## triclinic TiWSn$_{2}$ (space group P$\bar{1}$, no. 2)
r2SCAN meta-GGA results
crystal density: 9.55 g/cm3
energy above the convex hull of competing phases: 107 meV atom⁻¹
crystal binding energy relative to isolated atoms: 4.88 eV atom⁻¹
total DOS at the Fermi energy: 0.58 per eV per atom

## triclinic La$_{2}$BiS$_{5}$ (space group P$\bar{1}$, no. 2)
r²SCAN+rVV10 results
formation enthalpy: -1.72 eV atom⁻¹

## monoclinic ScAs$_{3}$Se$_{6}$ (space group P2$_{1}$/m, no. 11)
r²SCAN+rVV10 results
formation enthalpy: -0.56 eV atom⁻¹

## monoclinic Cu$_{2}$CoScO$_{5}$ (space group Pc, no. 7)
r²SCAN+U results
crystal density: 5.33 g/cm3
energy above the convex hull of competing phases: 68 meV atom⁻¹

## P4O10 (space group R3)
r2SCAN meta-GGA results
computed minimum vertical gap between the valence and conduction bands: 6.47 eV

## Ti2RhCu2Ge2Si2 (space group Cmcm)
r2SCAN meta-GGA results
net magnetization: 0.00 μB/atom

## Na4Cu2NiF10 (space group P-1)
a learned potential, on a structure that the potential relaxed and DFT didn't results
mean atomic volume of the structure optimised with a machine-learned potential and not with DFT: 11.81 Å³ per atom
MLFF formation energy E$_{form}$ of the MLFF-optimised structure without DFT re-optimisation: -2.472 eV atom⁻¹
MLP-predicted formation energy with respect to competing phases for a structure relaxed by the MLP only, without DFT: 15 meV atom⁻¹

## tetragonal Zr$_{2}$VSi (space group P4/nmm, no. 129)
r2SCAN meta-GGA results
average volume per atom: 18.0 Å³ per atom

## rhombohedral GaAlO$_{3}$ (space group R3m, no. 160)
r2SCAN meta-GGA results
formation enthalpy: -2.65 eV atom⁻¹

## monoclinic NaCaY$_{2}$Mn$_{2}$Zr$_{2}$O$_{12}$ (space group Cc, no. 9), (111) surface plane
r2SCAN meta-GGA results
remark: may be polar
surface energy: 1.29 J m⁻²

## MnFe3Al8 (space group P42/mnm)
DFT (PBEsol) results
K$_{0}$: 154 GPa

## trigonal La$_{2}$MnIrN$_{4}$ (space group P3$_{1}$21, no. 152)
r2SCAN meta-GGA results
crystal density: 8.37 g/cm3
energy above the convex hull of competing phases: 48 meV atom⁻¹
crystal binding energy relative to isolated atoms: 5.64 eV atom⁻¹
total DOS at the Fermi energy: 0.21 per eV per atom

## tetragonal Mg$_{3}$ZrO$_{5}$ (space group P4$_{2}$/mmc, no. 131)
r2SCAN meta-GGA results
crystal density: 3.66 g/cm3
energy above the convex hull of competing phases: 281 meV atom⁻¹
crystal binding energy relative to isolated atoms: 5.73 eV atom⁻¹
total DOS at the Fermi energy: 0.05 per eV per atom

## W5AuBi (space group R3m)
r2SCAN meta-GGA results
average volume per atom: 17.4 Å³ per atom

## rhombohedral GeTaN$_{3}$ (space group R$\bar{3}$, no. 148)
r2SCAN meta-GGA results
computed energy gap: 1.77 eV

## orthorhombic SrCoO$_{2}$ (space group Pca2$_{1}$, no. 29)
r2SCAN meta-GGA results
average volume per atom: 14.5 Å³ per atom

## tetragonal BaN$_{2}$ (space group I4/mmm, no. 139)
r2SCAN meta-GGA results
crystal density: 4.90 g/cm3
crystal binding energy relative to isolated atoms: 4.55 eV atom⁻¹
total DOS at the Fermi energy: 0.085 per eV per atom

## monoclinic Ag$_{2}$Cu(SO$_{4}$)F$_{2}$ (space group Cm, no. 8), (100) surface plane
r2SCAN meta-GGA results
remark: may be polar
surface energy: 0.40 J m⁻²

## SrSn2 (space group R-3m)
DFT (PBEsol) results
average volume per atom: 32.7 Å³ per atom

## monoclinic BaSrLuBiO$_{6}$ (space group Pc, no. 7)
r²SCANh results
average volume per atom: 14.9 Å³ per atom

## monoclinic LuAg$_{3}$Br$_{6}$ (space group C2/c, no. 15)
r²SCAN+rVV10 results
net magnetization: 0.00 μB/atom

## tetragonal YNiTiS$_{5}$ (space group P4/nmm, no. 129)
r²SCAN+rVV10 results
largest local moment: 0.78 μ_B
saturation magnetic polarisation J$_{s}$: 0.02 T
magnitude of the spin polarisation P at the Fermi energy: 19 %
energetic preference for ferromagnetism over the lowest-lying alternative ordering: -36 meV per magnetic atom

## trigonal Fe$_{9}$Pd$_{3}$N$_{2}$ (space group P$\bar{3}$m1, no. 164)
r2SCAN meta-GGA results
net magnetization: 1.88 μB/atom

## Cu4GeO6 (space group C222)
r²SCAN+U results
remark: not an altermagnet
transport spin polarization for the optimal current direction: 0.00 %
maximal altermagnetic spin-splitting energy: 0.00 eV
average altermagnetic (AM) splitting of opposite-spin bands: 0.000 eV

## monoclinic CaFeIn$_{3}$O$_{4}$ (space group Cm, no. 8)
r2SCAN meta-GGA results
formation enthalpy: -1.69 eV atom⁻¹

## W3Co2Al (space group P4/mmm)
r2SCAN meta-GGA results
formation enthalpy: -0.03 eV atom⁻¹

## rhombohedral HfMo$_{4}$C$_{5}$ (space group R$\bar{3}$m, no. 166)
r2SCAN meta-GGA results
crystal density: 9.78 g/cm3
energy above the convex hull of competing phases: 105 meV atom⁻¹
crystal binding energy relative to isolated atoms: 6.94 eV atom⁻¹
total DOS at the Fermi energy: 0.31 per eV per atom

## monoclinic Pb$_{2}$Tc$_{3}$O$_{8}$ (space group P2/m, no. 10)
HSE06 hybrid DFT results
largest local moment: 1.58 μ_B
saturation magnetic polarisation J$_{s}$: 0.00 T

## tetragonal Na$_{4}$CdOF$_{4}$ (space group P4/nmm, no. 129)
HSE06 hybrid DFT results
computed energy gap: 1.90 eV

## monoclinic Ga(CO$_{3}$)F (space group P2$_{1}$/c, no. 14)
r²SCAN+rVV10 results
crystal density: 3.56 g/cm3
energy above the convex hull of competing phases: 4 meV atom⁻¹
crystal binding energy relative to isolated atoms: 5.30 eV atom⁻¹

## trigonal Ta$_{9}$Ir$_{2}$Cu (space group P$\bar{3}$c1, no. 165)
r2SCAN meta-GGA results
K$_{0}$: 236 GPa

## Zn2PdIrS5 (space group Pm)
r²SCAN+rVV10 results
energy above the convex hull of competing phases: 78 meV atom⁻¹
total DOS at the Fermi energy: 0.05 per eV per atom